DFT results

We ran r²SCAN+rVV10 on Ta(OMe)5 adsorbed on α-cristobalite SiO2(101) with 4.9 single silanols per nm² (coverage 0.61 per nm², intact) and found that its adsorbate net charge from Bader analysis is 0.03 e and its vacuum level shift upon adsorption is -0.31 eV.

When a Zn atom (bonded to 4 O; 3.29 Å from the defect) at an O vacancy (charge +2; the missing O was bonded to 1 In and 3 Zn; nearest metals In at 2.0 Å, Zn at 2.0 Å, Zn at 2.3 Å, Zn at 3.1 Å and Zn at 3.2 Å) in amorphous InGaZnO4 of low density (4.75 g/cm³) is calculated with r2SCAN (remark: not checked against measurements; a learned potential made the glass; without the cell's charged background, about 0.2 eV higher per unit of positive charge; with the core hole its sign may differ), the Zn 1s binding energy shift in the initial-state approximation, relative to the Zn mean in the pristine film is -0.29 eV and the initial-state chemical shift of the Zn 1s XPS binding energy from the same atom's defect-free value is -0.09 eV.